Simulation summary

According to HSE06 ΔSCF on r2SCAN+rVV10 geometries, a C atom (in C11H24HfN3; bonded to H, 2 C and Hf; one of 5 alike) of reacted HfCp(NMe2)3 (turned into C11H24HfN3 (with H from the slab, on O)) on Si₃N₄(0001) (β phase, OH: 6.0 nm⁻², NH: 6.0 nm⁻²) (surface concentration Γ = 0.67 nm⁻²) (remark: not checked against measurements; the surface is metastable, as it has a lower form; other products may be lower) has a carbon 1s core-electron binding energy shift (ΔCEBE) relative to C bonded to H, 2 C and Hf in tris(dimethylamino)cyclopentadienyl hafnium vapor of -0.25 eV. According to r2SCAN ΔSCF on r2SCAN+rVV10 geometries, a C atom (in C9H24HfN3; bonded to 3 H and N; one of 3 alike) of the adsorbed product of the step O-H* + Hf(NEtMe)4 → O-Hf(NEtMe)3* + HNEtMe on hydroxylated monoclinic HfO₂ (001) facet with 7.6 μ-OH groups per nm² (surface concentration Γ = 0.95 nm⁻²) (remark: not checked against measurements; the product may have lower forms) has a core-level C 1s binding-energy shift relative to C bonded to 3 H and N in gaseous Hf(NEtMe)4, a mean over 4 such atoms of -0.69 eV, an initial-state effect on the C 1s CLBE shift, referenced to C bonded to 3 H and N in Hf(NEtMe)4 vapor, mean over 4 such atoms of 0.41 eV and a C 1s core-level shift, final-state (screening) term, referenced to the average over 4 C bound to 3 H and N in gaseous TEMAH of -1.10 eV.